First-principles data

Task: estimate the DFT (PBE) result for AgF11NaZr2 (space group P-1, #2).
Answer: maximum local moment m_max 0.57 Bohr magnetons, spontaneous magnetization 0.05 T and FM stabilisation energy against the most favourable competing order 0.0 meV per magnetic atom

Q: What does r2SCAN meta-GGA give for Ce2Mn2Zn15 (space group R-3m)?
A: The formation energy is -0.25 eV/atom.

Q: What does r2SCAN meta-GGA give for CaH8LiMn (space group I-4, #82)?
A: The magnetic moment per atom is 0.00 μB/atom.

Q: What does r2SCAN meta-GGA give for Sr2ReO5 (space group C2/m)?
A: The formation energy is -2.61 eV/atom.

Q: What does r2SCAN+rVV10 give for C2Cl5Sr4 (space group Immm, #71)?
A: The magnetic moment per atom is 0.00 μB/atom.

Q: What does r2SCAN meta-GGA give for Li2MgP2Sr (space group P3m1, #156)?
A: The ρ_calc is 2.67 g/cm3, the signed distance to the hull of all other phases (positive above) is 13 meV atom⁻¹ and the cohesion energy is 3.27 eV/atom.

Task: estimate the r2SCAN meta-GGA result for MnNa2S4Ti (space group P2/m, #10).
Answer: cell volume per atom 18.8 Å3/atom

Q: What does r2SCAN+rVV10 give for Ba5Te4Se (space group I4/m)?
A: The magnetic moment per atom is 0.00 μB/atom.

Task: estimate the r2SCAN meta-GGA result for ReRuV2 (space group Fm-3m, #225).
Answer: formation energy -0.36 eV/atom

Task: estimate the PBEsol+DMFT at 600 K, paramagnetic result for NbO3Sr (space group Pnma, #62).
Answer: mass enhancement m*/m from DFT+DMFT 1.3, Sommerfeld parameter γ per f.u. in dynamical mean-field theory (DMFT) 5.3 mJ/(mol K²), maximum root-mean-square z component of the instantaneous local moment in DMFT 1.49 Bohr magnetons, largest screened local moment along one axis from paramagnetic DMFT 0.2 Bohr magnetons and DMFT-calculated electronic gap of the paramagnet 0.0 eV

Task: estimate the diffusion Monte Carlo on cohesion (with LDA's fixed nodes, against r2SCAN) result for B6P (space group R-3m).
Answer: DMC correction to the cohesive energy -0.13 eV/atom

Q: What does DFT (PBE) give for TbNiSi2 (space group Cmcm)?
A: The compression modulus is 123 GPa.